ruthenium interstitial in amorphous Nb2O5, charge +2, Fermi level at mid-gap, mean over cells' lowest sites
functional: HSE06 on r2SCAN geometries
remark: not checked against measurements; a learned potential made the glass; the glass settled further in some cells
insertion energy relative to an isolated Ru atom: -6.17 eV

HfF4(100) carrying one additional HfF4 formula unit, reaction Hf(py)2* + 4 F* → HfF4(py)2(g) (py = pyridine) at the added Hf atom (originally bonded to 6 F), 1.52 nm² cell
functional: HSE06-D3(BJ)//r2SCAN+rVV10
remark: not checked against measurements
energy to desorb the etch product: 2.84 eV

m-HfO2 (P21/c) with Zr on 25% of cation sites, dopants filling adjacent cation planes in turn normal to the polar-phase b axis, stress-free, Hf24Zr8O64 cell
functional: r2SCAN+rVV10
Born effective charge Z* of Zr (average): 5.21 e
Born effective charge Z* of Hf (average): 5.17 e
Born effective charge Z* of O (average): -2.59 e

SiH(NMe2)3 adsorbed on bare Si(100), with buckled dimers (p(2×2)), coverage 0.85 per nm², reacted: split into SiC4H13N2 (on Si) and C2H6N (on Si), 1 Si-N bond opened
functional: HSE06-D3//r2SCAN+rVV10
remark: the same calculation in r2SCAN+rVV10 missed its lab check; other products may be lower
reaction energy for chemisorption from the gas, with reaction at the surface (negative = exothermic): -3.43 eV

β-gallium oxide in No. 12, substitutional Mg on the Ga site (Mg_Ga), charge 0, spin 1/2, on the Ga site with 6 O at a mean 2.00 Å, about C1 symmetry, nucleus: O with 3 Ga at 1.85 to 1.93 Å, 2.78 Å from the atom with the most spin
functional: DD-PBE0 on HSE06 geometries
Fermi contact hyperfine coupling a_iso of ¹⁷O: -4.33 MHz
electron–nuclear dipolar coupling constant T for ¹⁷O (A∥ = A_iso + 2T): -5.00 MHz
eQV_zz/h at the ¹⁷O nucleus: 6.66 MHz
Voronoi atomic spin population ρ: 0.025 electrons

gas-phase reaction AlH2(OEt) → AlH + EtOH
functional: ωB97M(2)//PBE0-D3(BJ)
remark: not checked against measurements
reaction enthalpy at 298 K: 250.5 kJ/mol

gas-phase dissociation Zr(allyl)Cl3⁻ → ZrCl3 + allyl⁻
functional: ωB97M-V//ωB97X-D3(BJ)
remark: not checked against measurements
ΔE of dissociation at 0 K: 3.90 eV

gaseous Htfac⁻, doublet, anion of: trifluoroacetylacetone (enol)
functional: ωB97X-D3(BJ)
minimum bond length d_min(C–F): 1.359 Å
longest C–F bond distance: 1.376 Å
shortest bond distance r(C–C): 1.403 Å
C-C bond length (max.): 1.518 Å
minimum bond length d_min(C–O): 1.297 Å
longest C–O bond distance: 1.367 Å

isomerization of the cyclic adsorbate cyclo[C(CH)CCHCHCH]* to ring-opened CHCCHCHCHC* on Pt(111)
functional: RPBE//rev-vdW-DF2
transition-state energy relative to the adsorbed reactant: 0.97 eV

polar o-phase (Pca21) HfO2 (001) film with 4 layers of metal ions and vacuum on both sides, polar axis c, with 2 × (O replaced by 2 F) on each face per 26 Å² cell, faces named by its polarization as cut
functional: one-shot HSE06 on r2SCAN+rVV10 orbitals and geometries
remark: not checked against measurements; the film left that phase as it relaxed, and what it became depends on the search; the k-mesh can miss a band edge
ionization energy at the positive polar face: 8.52 eV
IP (P⁻ surface): 8.52 eV
E_vac − E_CBM at the positive polar face: 2.35 eV
electron affinity χ of the negatively poled surface: 2.35 eV
calculated electronic band gap (counting any surface states): 6.17 eV

dissociation step *CCHCCHC → *CCHC + *CHC on O/Ru(0001) with 9.8 O atoms per nm² already on the surface, 1.02 nm² cell
functional: RPBE//rev-vdW-DF2
remark: the layer rearranges into a higher form than its reference, and a lower one may exist; no saddle was found on the path
E_max(proposed path) − E(adsorbed reactant): 1.82 eV
proposed-path peak energy vs. separately adsorbed products: 1.23 eV
E_top − E_top(clean surface) for the proposed reaction path, both vs. gas phase: 2.87 eV

a-In–Ga–Zn–O with cation ratio In:Ga:Zn = 1:1:2, O atom (neighbours Ga at 1.86 Å (which has 4 O), Zn at 2.09 Å (3 O), In at 2.12 Å (6 O), Zn at 2.13 Å (4 O); 3.5 Å from the defect) at an O vacancy (charge 0; the missing O was bonded to 3 In and 1 Zn; nearest metals In at 1.8 Å, Zn at 1.8 Å, In at 2.2 Å, In at 2.9 Å and Zn at 3.7 Å)
functional: LAK on r2SCAN geometries
remark: such values missed their lab check; a learned potential made the glass; the sign means little, as η is near 1
nuclear quadrupole coupling constant C_Q of ¹⁷O: -1.88 MHz
quadrupolar asymmetry: 0.92